SiH(NMe2)3 adsorbed on fluorinated monoclinic HfO2(-111), with 18.3 F per nm², coverage 0.76 per nm², intact | r2SCAN+rVV10 (remark: the surface is metastable, as it has a lower form; a bond of the surface opens) | shortest N_ads–Hf_surf bond distance 2.33 Å | largest change in d(Si–N) from the free to the adsorbed molecule 0.081 Å | largest change in d(C–N) from the free to the adsorbed molecule 0.049 Å | largest change in d(Si–H) from the free to the adsorbed molecule -0.022 Å